Computed values

1. CaBe2Al2N4 in P4/m: r²SCAN theoretical band gap 3.37 eV
2. Hf$_{15}$MoC$_{16}$ in Im-3m: r²SCAN density 12.49 g/cm³, energy above competing phases 18 meV/atom, cohesive energy 7.98 eV/atom, states at Fermi level 0.18 per eV per atom
3. CuMg$_4$Zn$_4$Be$_6$AlTe$_{16}$ in I-4, lithium incorporated on the beryllium sublattice: the study of a defect (r²SCAN, against HSE06's band edges, with one trapped carrier's self-interaction removed) defect's formation energy in mid-gap, under the growth that favours it -0.05 eV
4. LiMgOF in P4/mmm: r²SCAN shear modulus 78 GPa, Young's modulus 187 GPa